{"formula": "orthorhombic Bi2 Cs8 S1", "sg": "#71", "xc": "r²SCAN+rVV10", "nearest-neighbour bond length d(Cs–S) [Å]": 3.41, "NN Cs–Cs separation [Å]": 3.83, "nearest-neighbour bond length d(Cs–Bi) [Å]": 3.93}
{"formula": "orthorhombic Ca1 Hf1 N4 Zr2", "sg": "#74", "xc": "DFT (r2SCAN)", "nearest-neighbour bond length d(Zr–N) [Å]": 2.24, "nearest-neighbour bond length d(Hf–N) [Å]": 2.29, "nearest-neighbour bond length d(Ca–N) [Å]": 2.36}
{"formula": "orthorhombic Ba1 S4 Tb2", "sg": "#62", "xc": "r²SCAN+rVV10", "nearest-neighbour bond length d(Tb–S) [Å]": 2.71, "nearest-neighbour bond length d(Ba–S) [Å]": 3.19}
{"formula": "orthorhombic La3 Pd2 Pt1", "sg": "#65", "xc": "DFT (r2SCAN)", "nearest-neighbour bond length d(La–Pt) [Å]": 3.06, "nearest-neighbour bond length d(La–Pd) [Å]": 3.11}